r2SCAN meta-GGA predicts that CaMg5Au6 (P2/m) has a second-order elastic constant C46 of 0.6 GPa. r2SCAN meta-GGA predicts that Zr4CoGa12 (Im-3m) has a N_4d(EF) of Zr in states/(eV·Zr atom) of 0.68, a N_3d(EF) of Co in states/(eV·Co atom) of 0.72, a N_4s(EF) of Ga in states/(eV·Ga atom) of 0.068 and a N_4p(EF) of Ga in states/(eV·Ga atom) of 0.16. r2SCAN+rVV10 gives Ba2AlTiTe5 (Cmc21) a hole effective mass along a of 1.2 m0 and a mh* along c of 28 m0. r2SCAN meta-GGA predicts that CsKReF6 (P-31c) has a Vzz(F) of 10.5 ×10²¹ V/m² and a η of the EFG at F of 0.04.